Simulation summary

crystal & symmetry & case & method & remark & result \\
\hline
monoclinic TiCu$_3$O$_4$ & Cm, No. 8 & - & HSE06 & - & DOS within ~0.2 eV of E$_F$ 0.284 states/eV per atom \\
TiSiO4 & F-43m & neutral O vacancy, 24-atom cell, from the pure elements & MACE-MPA-0 (machine-learned potential) & - & formation energy 5.94 eV \\
Sb3AsS6 & - & sheet & HSE06 & doubtful & ionization potential 5.79 eV \\
tetragonal SrAl$_2$Te$_4$ & P4/nbm, No. 125 & - & LDA & - & harmonic mean of the directional hole effective masses 0.524 mₑ \\
trigonal YCo$_2$P$_2$ & P$\bar{3}$m1, No. 164 & - & HSE06 & - & DOS within ~0.4 eV of E$_F$ 0.438 states/eV per atom \\
orthorhombic Mn$_2$FeSn$_3$ & Cmmm, No. 65 & - & r2SCAN & - & DOS within ~0.4 eV of E$_F$ 0.547 states/eV per atom; DOS spin polarization near E$_F$ -11.49 %; largest on-site spin moment 3.433 μB \\
tetragonal MgTiPdIn & P4mm, No. 99 & - & r2SCAN & - & unit-cell edge length a 3.100 angstrom; c-axis lattice parameter 7.562 angstrom \\
orthorhombic CaIrIn$_2$ (001) surface & Cmcm, No. 63 & 8.0 Å thin film & vdW-DF-C09 & doubtful: it includes the strain energy of another functional's geometry & surface energy 1.29 J/m2 \\
Ir4Ni5 & I4/mmm & (110) surface, 11.0 Å film & vdW-DF2 & doubtful: it includes the strain energy of another functional's geometry & surface energy 2.08 J/m2 \\
cubic ScPt$_7$ & Fm$\bar{3}$m, No. 225 & neutral Pt vacancy (next to 12 Pt), 32-atom supercell & LDA & - & DOS within ~0.4 eV of E$_F$ 1.046 states/eV per atom \\
Ni3S2 & R32 & (0001) surface, 9.3 Å film & r2SCAN & - & surface energy 1.45 J/m2 \\
CsRbCd2SbAs & P1 & - & HSE06 & - & computed energy gap 0.49 eV \\
orthorhombic ordered Ni$_3$Sn$_{0.5}$Ge$_{0.5}$Se$_4$ & Imm2, No. 44 & - & HSE06 & doubtful: it includes the strain energy of another functional's geometry & heat of formation -0.14 eV per atom \\
hexagonal AlB$_2$ & P6/mmm, No. 191 & Ga incorporated on the B sublattice, 1 in every 48 substituted & r²SCAN+D4 & - & ΔE$_{sub}$ 3.58 eV \\
trigonal Cd$_5$ZnS$_5$Te & P3m1, No. 156 & neutral Cd vacancy (site 5 of 5), 36-atom supercell & HSE06 & doubtful & computed widest DOS gap near the Fermi level E$_F$ 0.595 eV; M$_{tot}$ per cell 0.500 μB; largest on-site spin moment 0.109 μB \\
tetragonal Ag$_2$ZnAsS$_4$ & I$\bar{4}$, No. 82 & Se incorporated on the As sublattice, 1 in every 4 substituted & PBEsol & - & DOS within ~0.4 eV of E$_F$ 0.245 states/eV per atom \\
β-V$_2$O$_5$ & P2$_1$/m, No. 11 & Ag incorporated on the vanadium sublattice (4-fold site), 1 in every 8 substituted & HSE06+D3(BJ) & doubtful: it includes the strain energy of another functional's geometry & ΔE$_{sub}$ 11.00 eV \\
orthorhombic FePd$_3$Cu & Cmcm, No. 63 & - & r2SCAN & - & atomic volume 13.8 Å³ per atom \\
K2LiSb & Cmcm & Co substituting for Li, 1 in 8 & LDA & doubtful: it includes the strain energy of another functional's geometry & ΔE$_{sub}$ 2.73 eV \\
tetragonal PdCo$_2$Ge$_2$ (100) surface & P4/mbm, No. 127 & 6.8 Å thin film & r2SCAN & - & surface energy 1.56 J/m2 \\
monoclinic Pd$_5$Te (010) surface & C2/m, No. 12 & 11.9 Å thin film & PET-OMat-S (machine-learned potential) & - & surface energy 1.32 J/m2 \\
rhombohedral ordered Sr$_{0.375}$Ca$_{0.625}$ (11$\bar{2}$0) surface & R$\bar{3}$m, No. 166 & 6.0 Å thin film & PBEsol & doubtful & DOS within ~0.2 eV of E$_F$ 1.762 states/eV per atom \\
Mn2GeBr6 & C2/m & sheet, 2 layers & rVV10 & - & harmonic mean of the directional hole effective masses 0.878 mₑ; largest on-site spin moment 4.519 μB \\
orthorhombic Ag$_2$GeTe$_3$ & Cmc2$_1$, No. 36 & - & HSE06 & - & atomic volume 31.6 Å³ per atom \\
trigonal ScCuSe$_2$ (11$\bar{2}$0) surface & P3m1, No. 156 & 3.9 Å thin film & PBEsol & - & surface energy 0.47 J/m2 \\
monoclinic K$_2$VBr$_6$ & C2/m, No. 12 & - & HSE06 & - & computed energy gap 1.80 eV \\
tetragonal PtPd$_6$Cu & P4/mmm, No. 123 & neutral Cu-on-Pt antisite, vs. pure elements, 32 atoms/cell & PET-OMAD-S (machine-learned potential) & - & formation energy -0.14 eV \\
cubic ZrNbCo$_4$ & F$\bar{4}$3m, No. 216 & - & PBEsol & - & unit-cell edge length a 6.718 angstrom; mass density 9.196 g/cm3; mean nearest-neighbor separation 2.510 angstrom; average distance between Co and its 6 nearest neighbours 2.375 angstrom \\
RaIrPtSe2O4 & C2 & - & PBEsol & - & heat of formation -0.85 eV per atom \\
Ru2CoNi & P-6m2 & (11-20) surface, 7.8 Å film & LDA & - & DOS within ~0.2 eV of E$_F$ 1.639 states/eV per atom; DOS spin polarization near E$_F$ 2.34 %; largest on-site spin moment 1.462 μB \\
cubic CrMn$_2$Ni & Fm$\bar{3}$m, No. 225 & Co incorporated on the Ni sublattice, 1 in every 8 substituted & PBEsol & doubtful & unit-cell edge length a 5.644 angstrom; average bond length at the dopant site (8 nearest neighbors) 2.432 angstrom; relative change in volume per atom -0.136 % \\
tetragonal Rh$_4$Ni$_5$ (100) surface & I4/mmm, No. 139 & 7.7 Å thin film & PBEsol & - & magnetic moment 0.61 μB per atom \\